Relaxed structures from a DFT study of SiH3Cl adsorbed on Si-terminated tetragonal MoSi2(112) precovered with 8.1 Cl per nm²

They can include metastable forms and reference structures, such as a clean host or a free molecule. Learned potentials proposed many of the starting structures, and made any amorphous part.

A slab (Cl11H3Mo24Si61), relaxed in rev-vdW-DF2 with the first 48 atoms held:
99
Lattice="12.8556 0 0 -3.222 9.6417 0 0 0 27.5" pbc="T T F"
Si 3.178 3.18 6
Si 9.606 3.18 6
Si -0.039 6.394 6
Si 6.389 6.394 6
Si 3.172 9.608 6
Si 9.6 9.608 6
Si 5.609 2.397 6.673
Si 12.036 2.397 6.673
Si 2.392 5.611 6.673
Si 8.82 5.611 6.673
Si -0.825 8.825 6.673
Si 5.603 8.825 6.673
Mo 1.581 1.583 7.321
Mo 8.009 1.583 7.321
Mo 4.793 4.797 7.321
Mo 11.22 4.797 7.321
Mo 1.576 8.011 7.321
Mo 8.004 8.011 7.321
Si 3.982 0.769 7.968
Si 10.41 0.769 7.968
Si 0.765 3.983 7.968
Si 7.193 3.983 7.968
Si 3.977 7.197 7.968
Si 10.404 7.197 7.968
Si 3.196 3.199 8.641
Si 9.624 3.199 8.641
Si -0.02 6.413 8.641
Si 6.407 6.413 8.641
Si 3.191 9.627 8.641
Si 9.619 9.627 8.641
Mo 5.597 2.385 9.289
Mo 12.024 2.385 9.289
Mo 2.38 5.599 9.289
Mo 8.808 5.599 9.289
Mo -0.836 8.813 9.289
Mo 5.591 8.813 9.289
Si 1.57 1.571 9.937
Si 7.997 1.571 9.937
Si 4.781 4.785 9.937
Si 11.209 4.785 9.937
Si 1.564 7.999 9.937
Si 7.992 7.999 9.937
Si 4 0.787 10.609
Si 10.428 0.787 10.609
Si 0.784 4.001 10.609
Si 7.212 4.001 10.609
Si 3.995 7.215 10.609
Si 10.423 7.215 10.609
Mo 3.197 3.193 11.238
Mo 9.602 3.195 11.23
Mo 3.183 9.618 11.223
Mo -0.025 6.404 11.268
Mo 6.406 6.39 11.282
Mo 9.607 9.612 11.272
Si 5.615 2.369 11.881
Si 2.411 5.603 11.866
Si 8.756 5.658 11.889
Si -0.822 8.825 11.872
Si 5.581 8.831 11.894
Si 12.003 2.379 12.036
Si 8.021 1.611 12.534
Si -1.457 4.741 12.564
Si 1.608 1.611 12.665
Si 4.796 4.771 12.7
Si 1.629 8.052 12.677
Si 8.036 8.025 12.771
Mo 4.013 0.785 13.125
Mo 3.988 7.217 13.108
Mo 10.37 0.798 13.197
Mo 7.227 3.927 13.221
Mo 0.884 4.04 13.176
Mo -2.386 7.233 13.187
Si 3.23 3.107 13.799
Si 0.087 6.4 13.839
Si 6.277 6.677 13.824
Si -3.073 9.555 13.79
Si 9.576 4.838 13.971
Si 2.977 9.34 14.37
Si 5.751 2.195 14.458
Si 9.166 2.597 14.513
Si 2.695 5.515 14.478
Si -0.535 8.713 14.478
Si 5.476 8.998 14.536
Si 11.769 1.365 15.143
Cl 0.018 3.222 15.434
Cl 6.742 5.267 15.389
Cl 9.801 6.388 15.543
Cl 2.4 8.743 16.316
Cl 5.406 2.479 16.503
Cl 2.816 5.264 16.548
Cl -0.952 8.937 16.523
Cl 8.889 2.592 16.591
Cl 5.723 8.57 16.574
H -0.234 5.912 16.656
Cl 11.823 0.711 17.087
Si -0.353 6.04 18.139
H -1.713 6.508 18.51
H 0.703 6.934 18.676
Cl -0.098 4.148 18.948

A slab (Cl11H3Mo24Si61), relaxed in rev-vdW-DF2 with the first 48 atoms held:
99
Lattice="12.8556 0 0 -3.222 9.6417 0 0 0 27.5" pbc="T T F"
Si 3.178 3.18 6
Si 9.606 3.18 6
Si -0.039 6.394 6
Si 6.389 6.394 6
Si 3.172 9.608 6
Si 9.6 9.608 6
Si 5.609 2.397 6.673
Si 12.036 2.397 6.673
Si 2.392 5.611 6.673
Si 8.82 5.611 6.673
Si -0.825 8.825 6.673
Si 5.603 8.825 6.673
Mo 1.581 1.583 7.321
Mo 8.009 1.583 7.321
Mo 4.793 4.797 7.321
Mo 11.22 4.797 7.321
Mo 1.576 8.011 7.321
Mo 8.004 8.011 7.321
Si 3.982 0.769 7.968
Si 10.41 0.769 7.968
Si 0.765 3.983 7.968
Si 7.193 3.983 7.968
Si 3.977 7.197 7.968
Si 10.404 7.197 7.968
Si 3.196 3.199 8.641
Si 9.624 3.199 8.641
Si -0.02 6.413 8.641
Si 6.407 6.413 8.641
Si 3.191 9.627 8.641
Si 9.619 9.627 8.641
Mo 5.597 2.385 9.289
Mo 12.024 2.385 9.289
Mo 2.38 5.599 9.289
Mo 8.808 5.599 9.289
Mo -0.836 8.813 9.289
Mo 5.591 8.813 9.289
Si 1.57 1.571 9.937
Si 7.997 1.571 9.937
Si 4.781 4.785 9.937
Si 11.209 4.785 9.937
Si 1.564 7.999 9.937
Si 7.992 7.999 9.937
Si 4 0.787 10.609
Si 10.428 0.787 10.609
Si 0.784 4.001 10.609
Si 7.212 4.001 10.609
Si 3.995 7.215 10.609
Si 10.423 7.215 10.609
Mo 3.197 3.194 11.238
Mo 9.602 3.195 11.229
Mo 3.183 9.618 11.223
Mo -0.025 6.404 11.268
Mo 6.406 6.39 11.282
Mo 9.607 9.612 11.273
Si 5.615 2.369 11.881
Si 2.411 5.603 11.864
Si 8.756 5.657 11.89
Si -0.822 8.825 11.873
Si 5.581 8.831 11.894
Si 12.002 2.379 12.036
Si 8.021 1.611 12.534
Si -1.458 4.74 12.564
Si 1.608 1.611 12.665
Si 4.797 4.771 12.701
Si 1.628 8.053 12.677
Si 8.036 8.024 12.771
Mo 4.013 0.786 13.126
Mo 3.988 7.218 13.108
Mo 10.369 0.798 13.197
Mo 7.228 3.929 13.221
Mo 0.884 4.04 13.177
Mo -2.385 7.233 13.185
Si 3.231 3.108 13.799
Si 0.086 6.403 13.838
Si 6.277 6.678 13.824
Si -3.072 9.553 13.79
Si 9.578 4.842 13.975
Si 2.977 9.342 14.37
Si 5.751 2.197 14.458
Si 9.167 2.599 14.512
Si 2.687 5.519 14.473
Si -0.538 8.717 14.483
Si 5.474 9 14.536
Si 11.764 1.355 15.145
Cl 0.017 3.214 15.435
Cl 6.749 5.271 15.389
Cl 9.819 6.384 15.54
Cl 2.398 8.746 16.316
Cl 5.407 2.483 16.503
Cl -0.958 8.932 16.519
Cl 8.889 2.596 16.59
Cl 2.817 5.274 16.553
Cl 5.723 8.572 16.573
H -0.233 5.905 16.663
Cl 11.823 0.714 17.093
Si -0.126 5.8 18.148
H 0.351 4.447 18.537
H 0.746 6.87 18.691
Cl 10.822 6.041 18.926

A slab (Cl11H3Mo24Si61), relaxed in rev-vdW-DF2 with the first 48 atoms held:
99
Lattice="12.8556 0 0 -3.222 9.6417 0 0 0 27.5" pbc="T T F"
Si 3.178 3.18 6
Si 9.606 3.18 6
Si -0.039 6.394 6
Si 6.389 6.394 6
Si 3.172 9.608 6
Si 9.6 9.608 6
Si 5.609 2.397 6.673
Si 12.036 2.397 6.673
Si 2.392 5.611 6.673
Si 8.82 5.611 6.673
Si -0.825 8.825 6.673
Si 5.603 8.825 6.673
Mo 1.581 1.583 7.321
Mo 8.009 1.583 7.321
Mo 4.793 4.797 7.321
Mo 11.22 4.797 7.321
Mo 1.576 8.011 7.321
Mo 8.004 8.011 7.321
Si 3.982 0.769 7.968
Si 10.41 0.769 7.968
Si 0.765 3.983 7.968
Si 7.193 3.983 7.968
Si 3.977 7.197 7.968
Si 10.404 7.197 7.968
Si 3.196 3.199 8.641
Si 9.624 3.199 8.641
Si -0.02 6.413 8.641
Si 6.407 6.413 8.641
Si 3.191 9.627 8.641
Si 9.619 9.627 8.641
Mo 5.597 2.385 9.289
Mo 12.024 2.385 9.289
Mo 2.38 5.599 9.289
Mo 8.808 5.599 9.289
Mo -0.836 8.813 9.289
Mo 5.591 8.813 9.289
Si 1.57 1.571 9.937
Si 7.997 1.571 9.937
Si 4.781 4.785 9.937
Si 11.209 4.785 9.937
Si 1.564 7.999 9.937
Si 7.992 7.999 9.937
Si 4 0.787 10.609
Si 10.428 0.787 10.609
Si 0.784 4.001 10.609
Si 7.212 4.001 10.609
Si 3.995 7.215 10.609
Si 10.423 7.215 10.609
Mo 3.197 3.193 11.238
Mo 9.602 3.195 11.229
Mo 3.183 9.618 11.223
Mo -0.025 6.404 11.268
Mo 6.406 6.39 11.282
Mo 9.607 9.612 11.273
Si 5.615 2.369 11.881
Si 2.411 5.603 11.864
Si 8.756 5.657 11.89
Si -0.822 8.825 11.873
Si 5.581 8.831 11.894
Si 12.002 2.379 12.036
Si 8.021 1.611 12.534
Si -1.458 4.74 12.564
Si 1.608 1.611 12.664
Si 4.797 4.771 12.701
Si 1.628 8.053 12.678
Si 8.036 8.024 12.771
Mo 4.013 0.786 13.126
Mo 3.988 7.218 13.108
Mo 10.369 0.798 13.197
Mo 7.227 3.928 13.221
Mo 0.884 4.04 13.177
Mo -2.385 7.232 13.185
Si 3.231 3.108 13.799
Si 0.085 6.402 13.837
Si 6.277 6.678 13.824
Si -3.072 9.553 13.79
Si 9.578 4.841 13.975
Si 2.976 9.341 14.371
Si 5.751 2.197 14.458
Si 9.167 2.599 14.512
Si 2.687 5.519 14.473
Si -0.538 8.716 14.484
Si 5.474 9 14.536
Si 11.764 1.355 15.145
Cl 0.017 3.212 15.433
Cl 6.749 5.271 15.389
Cl 9.818 6.383 15.54
Cl 2.398 8.747 16.318
Cl 5.406 2.483 16.503
Cl -0.958 8.925 16.521
Cl 8.889 2.596 16.59
Cl 2.816 5.276 16.553
Cl 5.723 8.571 16.573
H -0.239 5.892 16.662
Cl 11.822 0.715 17.094
Si -0.137 5.767 18.146
H 0.36 4.418 18.521
H 0.717 6.846 18.706
Cl 10.804 5.968 18.918

A slab (Cl11H3Mo24Si61), relaxed in rev-vdW-DF2 with the first 48 atoms held:
99
Lattice="12.8556 0 0 -3.222 9.6417 0 0 0 27.5" pbc="T T F"
Si 3.178 3.18 6
Si 9.606 3.18 6
Si -0.039 6.394 6
Si 6.389 6.394 6
Si 3.172 9.608 6
Si 9.6 9.608 6
Si 5.609 2.397 6.673
Si 12.036 2.397 6.673
Si 2.392 5.611 6.673
Si 8.82 5.611 6.673
Si -0.825 8.825 6.673
Si 5.603 8.825 6.673
Mo 1.581 1.583 7.321
Mo 8.009 1.583 7.321
Mo 4.793 4.797 7.321
Mo 11.22 4.797 7.321
Mo 1.576 8.011 7.321
Mo 8.004 8.011 7.321
Si 3.982 0.769 7.968
Si 10.41 0.769 7.968
Si 0.765 3.983 7.968
Si 7.193 3.983 7.968
Si 3.977 7.197 7.968
Si 10.404 7.197 7.968
Si 3.196 3.199 8.641
Si 9.624 3.199 8.641
Si -0.02 6.413 8.641
Si 6.407 6.413 8.641
Si 3.191 9.627 8.641
Si 9.619 9.627 8.641
Mo 5.597 2.385 9.289
Mo 12.024 2.385 9.289
Mo 2.38 5.599 9.289
Mo 8.808 5.599 9.289
Mo -0.836 8.813 9.289
Mo 5.591 8.813 9.289
Si 1.57 1.571 9.937
Si 7.997 1.571 9.937
Si 4.781 4.785 9.937
Si 11.209 4.785 9.937
Si 1.564 7.999 9.937
Si 7.992 7.999 9.937
Si 4 0.787 10.609
Si 10.428 0.787 10.609
Si 0.784 4.001 10.609
Si 7.212 4.001 10.609
Si 3.995 7.215 10.609
Si 10.423 7.215 10.609
Mo 3.197 3.193 11.238
Mo 9.602 3.195 11.231
Mo 3.183 9.618 11.222
Mo -0.025 6.404 11.267
Mo 6.406 6.39 11.281
Mo 9.607 9.612 11.273
Si 5.615 2.369 11.881
Si 2.411 5.603 11.866
Si 8.755 5.659 11.889
Si -0.822 8.824 11.873
Si 5.581 8.831 11.894
Si 12.003 2.378 12.037
Si 8.02 1.611 12.533
Si -1.455 4.741 12.563
Si 1.609 1.611 12.664
Si 4.796 4.771 12.7
Si 1.63 8.053 12.678
Si 8.036 8.024 12.773
Mo 4.013 0.786 13.126
Mo 3.988 7.218 13.108
Mo 10.369 0.799 13.197
Mo 7.227 3.928 13.221
Mo 0.885 4.04 13.176
Mo -2.386 7.232 13.186
Si 3.231 3.106 13.799
Si 0.088 6.402 13.837
Si 6.278 6.678 13.823
Si -3.071 9.553 13.791
Si 9.578 4.839 13.969
Si 2.975 9.338 14.376
Si 5.753 2.194 14.458
Si 9.167 2.6 14.509
Si 2.7 5.512 14.479
Si -0.535 8.713 14.484
Si 5.474 9 14.536
Si 11.766 1.358 15.142
Cl 0.017 3.219 15.436
Cl 6.746 5.269 15.388
Cl 9.817 6.382 15.547
Cl 2.397 8.742 16.317
Cl 5.407 2.479 16.503
Cl 2.829 5.271 16.549
Cl -0.953 8.931 16.519
Cl 8.887 2.595 16.59
Cl 5.724 8.572 16.573
H -0.181 5.933 16.752
Cl 11.823 0.72 17.094
Si -0.41 5.701 18.208
H -1.831 5.979 18.546
H -0.042 4.306 18.566
Cl 0.788 6.997 19.28
